Computed values

According to PET-OMAD-S (machine-learned potential), IrRe$_3$Ta$_4$ (Pmmm) has a V/N of 15.9 Å³ per atom. At the PET-MAD-S 1.6 (machine-learned potential) level, As$_2$Au$_3$CsRb$_2$ (C2/m) shows a V/N of 31.0 Å³ per atom. At the DFT (r2SCAN) level, Mo$_2$Ti$_2$V (R$\bar{3}$m) shows a V/N of 15.4 Å³ per atom. At the DFT (PBEsol) level, Zr8Au4ZnHg3 (Immm) shows a V/N of 19.3 Å³ per atom.